Task: estimate the r2SCAN meta-GGA result for yttrium oxytelluride [I4/mmm, tetragonal].
Answer: field gradient Vzz (Y) 7.83 ×10²¹ V/m², field gradient's asymmetry (Y) 0.00, field gradient Vzz (O) 0.83 ×10²¹ V/m², field gradient's asymmetry (O) 0.00, quadrupole coupling size (O) 0.514 MHz and highest NQR line (O) 0.154 MHz

Task: estimate the r2SCAN+rVV10 result for Ag1 Sc1 Se3 Sn1 [Pnma, orthorhombic].
Answer: field gradient Vzz (Sn) -13.7 ×10²¹ V/m² and field gradient's asymmetry (Sn) 0.46

Q: What does r2SCAN+U give for TiGeVO6 [P42nm]?
A: The bulk modulus is 232 GPa.

Q: What does r2SCAN+rVV10 shifted to the HSE06 gap give for C26H26Cu2N8O8 [P-1, triclinic]?
A: The refractive index at long wavelengths is 1.67, the electronic permittivity is 2.78, the refractive index at 589 nm is 1.69, the birefringence at long wavelengths is 0.191, the birefringence at 589 nm is 0.209 and the Abbe number is 35.